First-principles data

Formula, Space group, Case, Method, Remark, Result
alpha-Al2O3, R-3c, "Pt on Al's site, charge 0, spin 1/2, about C1 symmetry", PBEsol on HSE06 geometries, -, net spin on all the Al atoms 0.01 electrons; net spin on all the O atoms 0.42 electrons; net spin on all the Pt atoms 0.57 electrons
α-quartz SiO2, P3221, "Ga on Si's site next to interstitial Cu, in its lowest form at each charge", DFT (r2SCAN), the supercell may bias an open shell's anisotropy; not checked against measurements, "lowest principal value of the elastic dipole (positive if it expands the crystal) (charge +1, Fermi level at the valence band top) -0.9 eV; middle principal value of the elastic dipole (positive if it expands the crystal) (charge +1, Fermi level at the valence band top) 2.3 eV; highest principal value of the elastic dipole (positive if it expands the crystal) (charge +1, Fermi level at the valence band top) 8.1 eV"
one S atom on free-standing monolayer 1H-MoS2 with O in place of one S of the upper face, -, TS geometry for crossing the membrane, HSE06-D3(BJ) on r2SCAN+rVV10 geometries, bonds of the sheet break open; the guest pulls one of the sheet's atoms from its place; changing places with one of the sheet's atoms may be far easier, calculated gap between the filled and empty levels at Γ (in a periodic sheet of 81 atoms) 1.29 eV
"hydroxylated monoclinic HfO2(-111), with 2.3 terminal OH and 2.3 bridging OH per nm²", -, "reaction O-SiH(NMe2)2* + H2O → O-SiH(NMe2)(OH)* + HNMe2 (co-reactant's ligand exchange; following O-H* + SiH(NMe2)3 → O-SiH(NMe2)2* + HNMe2; the grafted Si is bonded to one O of the surface), 1.31 nm² cell", HSE06-D3(BJ)//r2SCAN+rVV10, r2SCAN+rVV10 missed its lab check on barriers; a higher saddle may lie on the way; the barrier may be largely the molecule's release from another site; the by-product is still bonded, reverse barrier (from the adsorbed products) 0.57 eV
a shorted capacitor of wurtzite ZnO (0001) between C-ended TaC(111) electrodes, -, "8 cation planes thick, rock-salt TaC strained to fit the film, abrupt single-domain model", r2SCAN+rVV10, not checked against measurements, out-of-plane strain in the film's middle (relative to the bulk at the same in-plane lattice) 0.6 %; mean out-of-plane polar cation-anion offset in the bulk 0.63 Å
bare Ta(110) substrate, -, "ordered monolayer of the sulfonic acid C10H5F17O3S (R-SO3H → RSO3* + ½ H2, R = 1H,1H,2H,2H-perfluorodecyl), Γ = 3.26 molecules nm⁻², 1/cell", r2SCAN+rVV10 on rev-vdW-DF2 geometries, not checked against measurements, "reaction energy per molecule (from the uncoated surface and the gas, negative if favourable) -3.66 eV; work function of the uncoated surface 5.00 eV"
reaction Rh(EtCp)(cod)* → Rh(cod)* + (EtCp)* on Rh(211) precovered with 7.9 NH per nm², -, "1.78 nm² cell, cod: 1,5-cyclooctadiene", r2SCAN+rVV10//rev-vdW-DF2, "the same calculation in rev-vdW-DF2 missed its lab check on clean surfaces' barriers; only an estimate, as no saddle converged; the slab's lower magnetic state isn't used", activation barrier from the adsorbed reactant 0.85 eV
3C-silicon carbide, -, "interstitial Mn atom, q = +2, 2S = 5, no scattering by free electrons or holes", HSE06 (partly with r2SCAN force constants) + T-matrix and Boltzmann transport, the same calculation in r2SCAN missed its lab check on dopants that give free carriers; the defect's scattering is probably a little low; leaves out scattering by the defect's spin or reorientation; may not be converged in the phonon mesh, lattice thermal conductivity at 300 K (1e17 defects/cm³) 539 W/(m K); lattice thermal conductivity at 300 K (1e18 defects/cm³) 524 W/(m K); lattice thermal conductivity at 300 K (1e19 defects/cm³) 425 W/(m K); lattice thermal conductivity at 300 K (1e20 defects/cm³) 227 W/(m K)